B3LYP-D4/C-PCM with no outer waters run on aqueous [Pd(C3H4N2)(OH)(H2O)2]⁺, square planar, singlet, ligand bound by 1 ring N, protonated at ring N; ligand, in any protonation state: imidazole finished: bond length from Pd to the ligand's ring N = 1.988 Å, bond length from Pd to hydroxide = 1.961 Å, shortest bond length from Pd to water = 2.104 Å, longest bond length from Pd to water = 2.113 Å